{"formula": "CoSbTe", "sg": "P2/m, #10", "xc": "r2SCAN+rVV10", "B0 [GPa]": 101}
{"formula": "InPbBi", "sg": "Pnma, #62", "xc": "r2SCAN+rVV10, from the optical spectrum", "intraband plasma energy ħω_p [eV]": 5.70}
{"formula": "HfSe", "sg": "P-6m2, #187", "case": "(10-10) slab", "xc": "r2SCAN+rVV10", "surface formation energy [J/m²]": 1.81}
{"formula": "Hf4N5", "sg": "I4/m, #87", "xc": "r²SCAN", "cell volume per atom [Å^3/atom]": 12.6}
{"formula": "YMg2Pd5", "sg": "I4/mmm, #139", "xc": "r²SCAN", "second-highest principal plasma energy divided by the highest": 0.87, "flat-surface solar absorptance [%]": 42, "T_vis (daylight, 10 nm thick film) [%]": 27, "Q_LSP (−ε′/ε″) at 633 nm": 0.00, "R(633 nm) [%]": 50, "ΔR between polarizations at 633 nm [points]": 7}
{"formula": "MgZnSnO4", "sg": "Imma, #74", "xc": "r²SCAN", "ΔHf [eV per atom]": -2.13}
{"formula": "Zn5OSe4", "sg": "I-4m2, #119", "xc": "r²SCAN", "calculated E_gap [eV]": 1.45}
{"formula": "Pd8Au2Ge", "sg": "C2/m, #12", "xc": "Meep, on r2SCAN", "wire-grid polarizer extinction ratio at 193 nm [dB]": 14.3, "wire-grid transmittance T at λ = 193 nm [%]": 25}
{"formula": "omega-IrCu2Al7", "case": "(113) slab", "xc": "r²SCAN", "workfunction [eV]": 4.34}
{"formula": "Gd3AlO6", "sg": "Cmc21, #36", "xc": "HSE", "calculated E_gap [eV]": 5.81}
{"formula": "MgGa2SnN4", "sg": "Pmn21, #31", "xc": "r²SCAN", "magnetic moment per atom [Bohr magnetons per atom]": 0.00}
{"formula": "FeCr2Se4", "sg": "C2/m, #12", "xc": "r²SCAN", "maximum atomic magnetic moment μ_max [μ_B]": 3.40, "saturation magnetic polarisation Js [T]": 0.00, "energy change from FM to the most stable non-FM ordering [meV per magnetic atom]": -25, "expt.": "ordered moment = 3.4 μB (monoclinic, for Fe, neutron diffraction)"}